When CdO6Ta2 (space group Imm2) (at the lattice parameters of ZnTa2O6) is calculated with HSE06 hybrid DFT, the mean nearest-neighbour (NN) spacing is 1.947 angstrom and the Cd-site bond length averaged over the 5 nearest neighbours is 2.232 angstrom.
We ran HSE06 hybrid DFT on AgKO4Zn3 (space group Cm) ((010) plane strained biaxially by +2.4%, remaining dimensions unchanged) and found that its mean nearest-neighbour (NN) spacing is 2.079 angstrom, its shortest bond length from Ag to its first coordination sphere is 2.249 angstrom and its first-shell Ag bond distance (max.) is 2.356 angstrom.
We ran DFT (PBEsol) on Cd3SSe3Sn (space group R3m) (at the lattice parameters of SnGe3SSe3) and found that its mean nearest-neighbour (NN) spacing is 2.785 angstrom and its Cd-site bond length averaged over the 6 nearest neighbours is 2.780 angstrom.
When BaCuGe2 (space group R-3m) (on the lattice of BaPdGe2) is calculated with r2SCAN meta-GGA, the mean nearest-neighbour (NN) spacing is 2.782 angstrom and the Cu-site bond length averaged over the 6 nearest neighbours is 2.596 angstrom.